DFT results

Within r2SCAN meta-GGA, an O atom (neighbours Ga at 1.81 Å (which has 4 O), In at 2.10 Å (6 O), In at 2.11 Å (6 O); 3.83 Å from the defect) at an O vacancy (charge +2; the missing O was bonded to 1 In and 2 Ga; nearest metals Ga at 1.8 Å, Ga at 2.2 Å, In at 2.7 Å, Ga at 3.5 Å and Ga at 3.5 Å) in amorphous In-Ga oxide (In:Ga = 1:2) (remark: not checked against measurements; a learned potential made the glass; includes a lasting rearrangement of the glass; without the cell's charged background, about 0.2 eV higher per unit of positive charge; with the core hole its sign may differ) is found to have an initial-state O 1s binding-energy shift (relative to its element's mean in the defect-free film) of -0.54 eV and an initial-state O 1s binding-energy shift (relative to the same atom without the defect) of -0.94 eV.
Within r2SCAN-D4//ωB97X-D3(BJ), the gas-phase ion-pair formation e⁻ + WF5(OiPr) → WF4(OiPr)⁺ + F⁻ + e⁻ (remark: not checked against measurements) is found to have a thermochemical threshold energy at 0 K of 9.29 eV.
Ga on Al's site at the coherent twin boundary on (111) in Al (Fm-3m) (relative to its site in the bulk) was studied in PBEsol on rescaled r2SCAN geometries (VASP) (remark: not checked against measurements), where its site energy (0.0 Å from the fault's middle, in hexagonal stacking) equals -0.029 eV and its site energy (2.3 Å from the fault's middle, in cubic stacking) equals -0.001 eV.
Within transition-state theory on HSE06-D3(BJ)//r2SCAN+rVV10, the reaction O-H* + Hf(NEtMe)4 → O-Hf(NEtMe)3* + HNEtMe (Hf(NEtMe)4 = tetrakis(ethylmethylamido)hafnium) at a full inhibitor layer of butanethiol (bound by BuSH + OH* → C4H9S* + H2O; 3.3 per nm²) on amorphous HfO₂ with 6.7 OH/nm² (1.19 nm² supercell, gas pressure 10 Pa) (remark: not checked against measurements; a surface atom is drawn up, over an unknown barrier; from a constrained structure, not a true saddle; one patch of a glass that a learned potential made; the separated products may be too high; with estimated vibrations) is found to have a log10 of the net rate per site in s⁻¹, ignoring competing reactions (150 °C) of -14.8, a log10 of the net rate per site in s⁻¹, ignoring competing reactions (250 °C) of -13.4 and a log10 of the net rate per site in s⁻¹, ignoring competing reactions (350 °C) of -12.4.
Within transition-state theory on rev-vdW-DF2//r2SCAN+rVV10, the reaction [C5H7O2]* + Mo(NtBu)2(NMe2)2 → NMe2* + [C5H7O2]Mo(NtBu)2(NMe2) (Mo(NtBu)2(NMe2)2 = bis(tert-butylimido)bis(dimethylamido)molybdenum) at a full inhibitor layer of acetylacetone (enol) (bound by Hacac + NH2* → C5H7O2* + NH3; 3.4 per nm²) on a-Si₃N₄ surface bearing 4.3 NH₂ groups and 4.3 NH groups per nm² (1.16 nm² supercell, gas pressure 10 Pa) (remark: not checked against measurements; crowded by its periodic images; from a constrained structure, not a true saddle; its edge-sharing tetrahedra may be unusually reactive; one patch of a glass that a learned potential made; the final products' energy is unknown; the slab has a lower form; with estimated vibrations) is found to have a log10 of the net rate per site in s⁻¹, ignoring competing reactions (150 °C) of -64.7, a log10 of the net rate per site in s⁻¹, ignoring competing reactions (250 °C) of -53.3 and a log10 of the net rate per site in s⁻¹, ignoring competing reactions (350 °C) of -45.6.
aqueous silicon–silicon bond oxidation in the SiHF₂–SiH₃ cluster model of Si with peracetic acid as the oxidizer (extra explicit H2O: 3, etchant: 1 mol/L, reaction type: multistep oxidation) was studied in LC-ωPBE-D3(BJ)/SMD//B3LYP-D4 (remark: this method missed its lab check; the change with temperature is unreliable), where its log10 of the Eyring rate per bond in s⁻¹ (80 °C, 1 mol/L of etchant) equals 0.3.
the gas-phase ion-pair formation e⁻ + GaMe2Br → GaMe2⁺ + Br⁻ + e⁻ was studied in CCSD(T)//ωB97X-D3(BJ) (remark: not checked against measurements), where its thermochemical threshold energy at 0 K equals 6.83 eV.
a pseudomorphic Ru overlayer on Nb(110) was studied in r2SCAN+rVV10, where its lower principal misfit strain (positive if stretched) (against its own hcp (0001)) equals -0.3 %, its higher principal misfit strain (positive if stretched) (against its own hcp (0001)) equals 22.1 % and its biaxial misfit strain (positive if stretched) (against bcc (110) at the same volume per atom) equals 10.1 %.
a single hafnium atom substituted into the ruthenium lattice 2.1 Å beneath the (0001) face was studied in rev-vdW-DF2, where its height of Hf above the clean surface's top atoms equals -1.99 Å, its displacement of Hf from the lattice site equals 0.07 Å, its distance from Hf to the nearest Ru equals 2.64 Å, its Bader charge of Hf equals 1.43 e and its largest displacement of a host atom equals 0.11 Å.
A Ga atom (neighbours O at 1.84, 1.85 and 1.87 Å; nearest metal Zn at 2.67 Å; 2.77 Å from the defect) with the most spin in its sphere at an O vacancy holding one H (charge 0; as H on metal; the missing O was bonded to 1 Ga and 2 Zn; nearest metals Zn at 1.8 Å, Zn at 2.1 Å, Zn at 2.7 Å, Zn at 2.8 Å and Ga at 2.8 Å) in amorphous Ga-Zn oxide (Ga:Zn = 1:5) was studied in r2SCAN meta-GGA (remark: a learned potential made the glass; the structure isn't a minimum in HSE06; this form is never the stable one in HSE06), where its net s spin on the atom (in its PAW sphere) equals 0.054 electrons, its net p spin on the atom (in its PAW sphere) equals 0.067 electrons and its net d spin on the atom (in its PAW sphere) equals 0.022 electrons.
The reaction O-H* + CoCp2 → O-Co(C5H5)* + CpH (first ligand exchange) on hydroxylated α-Al₂O₃(0001) with 15.3 bridging OH/nm² (1.37 nm² simulation cell) was studied in RPBE//r2SCAN+rVV10 (remark: not checked against measurements; its electronic state is in doubt), where its reaction energy (from the separated reactants to the separated products) equals 1.34 eV and its reaction energy (from the separated reactants to the separated products, at the best site found) equals 1.18 eV.
Within r2SCAN+rVV10, HfO₂:Bi (Pca2₁, 12.5% cation-site substitution, 3.12% of O sites vacant for charge balance) (stress-free, one Hf₂₈Bi₄O₆₂ SQS, homogeneous ferroelectric reversal, oxygen shifting across the cation planes via the Pbcm phase) (remark: not checked against measurements) is found to have a switching barrier of 176.3 meV per formula unit, an energy of the reversed state relative to the start, with the dopants left in place of 32.7 meV per formula unit and a spontaneous polarization (half the charge switched along c) of 71.8 μC/cm².
perovskite SrTiO₃ with 1 Sr replaced by La and 1 Ti by Al in a supercell of 4 formula units (single-domain (001) film at 0 K, biaxial strain of +3%, lowest-energy atomic arrangement found, space group P1, pseudocubic basis with a ≤ b, constant-strain values) was studied in DFT (PBEsol) (remark: the same calculation in r2SCAN+rVV10 missed its lab check; for one orientation of the dopants; the cell is polar, so this may be a frozen ferroelectric's response; r2SCAN+rVV10 missed a lab check of how strain shifts anatase's soft mode; omits the quantum motion that keeps real SrTiO3 non-polar), where its polarization induced by 1 MV/cm (normal to the film, in the softer sense) equals 4.31 μC/cm² and its energy density stored at 1 MV/cm (normal to the film, in the softer sense) equals 2.18 J/cm³.
Within r2SCAN meta-GGA, an O atom (bonded to 1 In, 1 Ga and 1 Zn; 3.29 Å from the defect) at interstitial H (charge +1; as a hydroxyl; nearest metals Ga at 2.6 Å, Zn at 2.7 Å, In at 2.7 Å, In at 3.0 Å and In at 3.0 Å) in amorphous InGaZnO4 (cooled at 270 K/ps) (remark: such values missed their lab check; a learned potential made the glass; includes a lasting rearrangement of the glass) is found to have a quadrupole coupling C_Q of ¹⁷O of 3.40 MHz and a field-gradient asymmetry η of 0.17.
interstitial H at the metastable form of the coincidence interface of tetragonal MoSi2(110) with O-terminated α-quartz SiO2(0001) (one solute atom per 1.59 nm², matched at 9:7 surface cells, rotated by 19°, SiO2 strained by 4.4% and 4%) was studied in RPBE (remark: the same calculation in r2SCAN missed its lab check; an idealized interface, with no sites tried inside the SiO2; the partner has distorted; the clean interface may be only metastable; the fracture surfaces are metastable; the conductor would break within itself first; the bare oxygen-rich face may have a lower form), where its Rice-Wang change in the work of separation per solute atom (negative if embrittling) (solute on the MoSi2 fracture surface) equals -0.07 eV.
Within rev-vdW-DF2, the reaction SiClN(C(CH3)(NCH3))(CH3)* → SiN(C(CH3)(NCH3))(CH3)* + Cl* on Si-terminated NiSi2(111) is found to have a Si-Cl distance in the transition state (breaking bond) of 2.57 Å, a magnitude of the transition state's imaginary frequency (rigid slab) of 152 cm-1, a net Bader charge on the adsorbate in the transition state of -0.54 e and a zero-point correction to the forward barrier of 0.00 eV.
Within transition-state theory on HSE06-D3(BJ)//r2SCAN+rVV10, tetrakis(dimethylamido)hafnium adsorbed on a full inhibitor layer of bis(dimethylamino)dimethylsilane (bound by SiMe2(NMe2)2 + H* → SiC4H12N* + C2H7N; 2.3 per nm²) on hydroxylated m-ZrO₂(1̄11) with 4.5 bridging OH/nm² (1.33 nm² supercell, gas pressure 10 Pa) (remark: not checked against measurements; the reference layer relaxed to a lower form; with estimated vibrations) is found to have a log10 of the equilibrium fractional coverage by the intact molecule, ignoring reactions (250 °C) of -9.9.
rutile-phase TiO₂ containing 1 W in place of Ti and 2 N in place of O per 8 formula units (lowest-energy configuration found, relaxed at zero stress, space group Cm, ideal rutile axes a ≤ b, single domain, clamped, 0 K) was studied in DFT-LDA (remark: the same calculation in r2SCAN+rVV10 missed its lab check; the cell is polar, so this may be a frozen ferroelectric's response; undoped rutile TiO2 comes out much too soft), where its lowest principal static permittivity equals 154, its middle principal static permittivity equals 204 and its highest principal static permittivity equals 294.
Bis(ethylcyclopentadienyl)ruthenium adsorbed on a full inhibitor layer of isopropanol (bound by iPrOH → C3H7O* + ½ H2; 5.0 per nm²) on clean TiN(100) surface (1.78 nm² supercell, gas pressure 10 Pa) was studied in transition-state theory on optB88-vdW//r2SCAN+rVV10 (remark: not checked against measurements; its electronic state is in doubt; with estimated vibrations), where its log10 of the equilibrium fractional coverage by the intact molecule, ignoring reactions (250 °C) equals -7.7.
the Σ17 (530)[001] symmetric tilt grain boundary in C11b MoSi2 was studied in RPBE (remark: not checked against measurements), where its work of separation equals 2.76 J/m².
Ca- and Nb-codoped o-Hf₀.₅Zr₀.₅O₂ (Pca2₁), Ca at 6.25% and Nb at 12.5% of the cation sublattice (cell and ions relaxed to zero stress, single Hf₁₃Zr₁₃Nb₄Ca₂O₆₄ SQS cell) was studied in DFT-LDA (remark: not checked against measurements), where its mean optical permittivity equals 5.49.
Within scalar-relativistic r2SCAN, a single gas-phase pair of neutral La and Tl atoms (lowest electronic state found, head-on collision, vs. center-of-mass energy) (remark: not checked against measurements) is found to have a distance of closest approach (at 300 eV) of 1.047 Å, a distance of closest approach (at 1000 eV) of 0.788 Å and a distance of closest approach (at 3000 eV) of 0.580 Å.
the gas-phase dissociative electron attachment e⁻ + i-C3F7CN → CF3CFCN + CF3⁻ (parent molecule: heptafluoroisobutyronitrile) was studied in B2GP-PLYP-D3(BJ)//ωB97X-D3(BJ) (remark: not checked against measurements), where its thermochemical threshold energy at 0 K equals 1.72 eV.
The reaction BCl3(g) → BCl2* + Cl* (dissociative adsorption) at two bonded surface atoms (bare Si and bare Si) on otherwise H-passivated Si(110) surface (1.25 nm² simulation cell) was studied in transition-state theory on HSE06-D3(BJ)//r2SCAN+rVV10 (remark: r2SCAN+rVV10 missed its lab check on barriers; a barrierless path may exist), where its log10 of the rate constant of crossing the barrier in s⁻¹ (from the adsorbed state, 800 °C) equals 11.9 and its log10 of the rate constant of crossing the barrier in s⁻¹ (from the adsorbed state, 1000 °C) equals 11.9.